DFT results

monoclinic Sc2Mo in #12
functional: DFT-r2SCAN
net magnetic moment μ: 0.00 μB/atom

monoclinic LaN2 in #15
functional: DFT-HSE06
net magnetic moment μ: 0.00 μB/atom

Sc2W3O12 in Pbcn
functional: DFT-HSE06
net magnetic moment μ: 0.00 μB/atom

tetragonal Dy2O2IBr in #99
functional: r2SCAN+rVV10
remark: 4f moments left out
net magnetic moment μ: 0.00 μB/atom

tetragonal Ag2MgGeTe4 in #121
functional: r2SCAN+rVV10
net magnetic moment μ: 0.00 μB/atom

Sr2P in Fd-3m
functional: DFT-r2SCAN
net magnetic moment μ: 0.00 μB/atom

orthorhombic NbNiAs2 in #62
functional: DFT-r2SCAN
net magnetic moment μ: 0.00 μB/atom

hexagonal K2Si4O9 (potassium tetrasilicate) in #176
functional: r2SCAN+rVV10
net magnetic moment μ: 0.00 μB/atom

tetragonal ThZr4 in #87
functional: DFT-r2SCAN
net magnetic moment μ: 0.00 μB/atom

cubic PbS2 (lead(IV) sulfide) in #227
functional: DFT-r2SCAN
net magnetic moment μ: 0.00 μB/atom

rock-salt barium telluride
functional: HSEsol
net magnetic moment μ: 0.00 μB/atom

B20 RuGe
functional: DFT-r2SCAN
net magnetic moment μ: 0.00 μB/atom